Q: What does r²SCAN+rVV10 give for the etch step (*Si)3SiF + HF(g) + NH3(g) → (*Si)2SiF2 + *SiH + NH3(g) (HF breaking the Si-Si back bond, with NH3 as the proton's relay) on (111) surface of silicon with one H atop every top-layer Si atom (1.15 nm² cell) (remark: the saddle covers only a later part of the step)?
A: The interatomic Si-F distance in the activated complex (bond made by the reaction) is 1.67 Å, the interatomic N-H distance in the activated complex (bond made by the reaction) is 1.02 Å, the interatomic Si-H distance in the activated complex (bond made by the reaction) is 1.83 Å, the interatomic F-H distance in the activated complex (bond cleaved by the reaction) is 2.64 Å, the interatomic N-H distance in the activated complex (bond cleaved by the reaction) is 1.50 Å and the Si-Si interatomic distance at the saddle point, a bond the reaction breaks is 2.70 Å.

Q: What does r²SCAN+rVV10 give for the etch step (*O)3SiF + COF2(g) → (*O)2SiF2 + *OCOF (COF2 breaking the Si-O back bond) on amorphous SiO2 with a surface OH concentration of 4.1 × 10¹⁴ cm⁻² (at the Si that starts bonded to F at 1.58, O at 1.60, O at 1.61 and O at 1.63 Å, whose 1.63 Å bond breaks, 1.45 nm² cell) (remark: one patch of a glass that a learned potential made; one site of one small amorphous model; the reference surface relaxed to a lower form; the surface is metastable, as it has a lower form)?
A: The Si-F distance at the transition state (a bond that the reaction forms) is 1.89 Å, the O-C distance at the transition state (a bond that the reaction forms) is 1.66 Å, the fluorine–carbon separation in the transition state for the bond that breaks is 1.64 Å, the silicon–oxygen separation in the transition state for the bond that breaks is 1.79 Å and the lower bound on the wavenumber of the unstable (imaginary) mode at the TS is 304 cm⁻¹.